Q: What does r²SCAN+rVV10 give for RhTl (P4/mmm, no. 123)?
A: The ΔH_f is 0.05 eV per atom.

Q: What does a learned potential, on slabs that it relaxed and DFT didn't give for Na3SF (Im-3)?
A: The mean surface energy γ of the equilibrium morphology (slabs relaxed by ML force field, not by DFT) is 0.39 J/m², the Wulff area fraction of the main facet family from slabs relaxed with a machine-learning potential but not with DFT is 99 %, the equilibrium morphology flatness from MLFF-optimised slabs without DFT re-optimisation is 1, the elongation of the Wulff construction from slabs optimized with a machine learning interatomic potential but not with DFT is 1 and the ECS sphericity from MLFF-relaxed slabs without DFT relaxation is 0.91.

Task: estimate the r²SCAN result for Y2IrO6 (P42/mnm).
Answer: density 6.38 g cm⁻³, formation energy with respect to competing phases 74 meV/atom and cohesive energy (E_coh) 6.03 eV per atom

Q: What does r²SCAN give for LaIr2Ge2 (P4/nmm, no. 129)?
A: The mean atomic volume is 18.7 A^3/atom.

Q: What does r²SCAN give for MgGaAlSnN4 (I-4, no. 82)?
A: The calculated energy band gap is 2.16 eV.

Task: estimate the r²SCAN+rVV10 result for MgGa3As3Te (R3m, no. 160).
Answer: net magnetic moment μ 0.00 Bohr magnetons per atom

Task: estimate the r²SCAN+rVV10 result for the (01-12) surface of KMg4SbTe3 (P-3m1).
Answer: ionisation energy I at the semilocal level 4.54 eV and E_vac − E_CBM (semilocal DFT) 2.94 eV

Task: estimate the r²SCAN+rVV10 result for a neutral Ag vacancy in AgHg2InS4 (I-42m).
Answer: change in net spin moment caused by a single vacancy 0.00 μB